Simulation summary

[r2SCAN meta-GGA] PbHgSSe (P4/mmm): density = 8.553 g/cm3, avg. NN distance r_NN = 2.904 Å, unit cell dimension a = 4.106 Å, c = 5.973 Å, average of the 6 shortest interatomic distances from the Hg site = 2.931 Å
[DFT (PBE)] ZrTiN2 (R-3m): density = 6.381 g/cm3, avg. NN distance r_NN = 2.192 Å, unit cell dimension a = 3.138 Å, c = 15.30 Å, minimum pair distance r_min around Ti sites = 2.167 Å
[r2SCAN meta-GGA] MoNi3 (Pmmn): density = 9.768 g/cm3, avg. NN distance r_NN = 2.482 Å, unit cell dimension a = 4.202 Å, length of lattice vector b = 4.978 Å, c = 4.421 Å, average of the 12 shortest interatomic distances from the Mo site = 2.542 Å [experiment: a = 5.06 Å (oP8, on the paper's own axes)]
[DFT-LDA] Hg2Mg2SeSTe2 (Pmm2): density = 5.896 g/cm3, avg. NN distance r_NN = 2.586 Å, unit cell dimension a = 4.364 Å, length of lattice vector b = 17.59 Å, c = 5.989 Å, average of the 4 shortest interatomic distances from the Mg site = 2.625 Å